Simulation summary

PBEsol run on NaCl-type barium telluride, -0.75% axial strain in the [110] direction finished: hole mass (harmonic mean over directions) = 0.363 m_e, shear modulus (Hill average) = 17.94 GPa, Young's modulus (Hill average) = 45.48 GPa, energy relative to the unstrained cell = 0.290 meV/atom, uniaxial stress, positive in tension = -0.264 GPa
WC run on CaZnSe₂ [P3m1, #156] finished: hole mass (harmonic mean over directions) = 0.640 m_e
r²SCAN run on calcium sulfide [Fm-3m, #225], using the SrS cell parameters finished: hole mass (harmonic mean over directions) = 0.598 m_e
PBE run on 2H delafossite copper indium oxide (remark: doubtful: the gap is so narrow that the bands may be inverted) finished: hole mass (harmonic mean over directions) = 2.814 m_e
PBE run on Al3BN4 [Cm] finished: hole mass (harmonic mean over directions) = 0.803 m_e
LDA run on stishovite (SiO2) [P42/mnm] finished: hole mass (harmonic mean over directions) = 1.215 m_e
PBEsol run on HgZnS2 [P3m1] finished: hole mass (harmonic mean over directions) = 0.160 m_e, shear modulus (Hill average) = 22.12 GPa, Young's modulus (Hill average) = 59.73 GPa, elastic constant C11 = 90.38 GPa, elastic constant C12 = 50.63 GPa
GLLB-SC run on zinc-blende GaAs [F-43m], +3% uniaxial strain along [001], other dimensions held finished: hole mass (harmonic mean over directions) = 0.063 m_e [experiment: unstrained GaAs (zinc blende, F-43m): hole mass 0.5 m_e]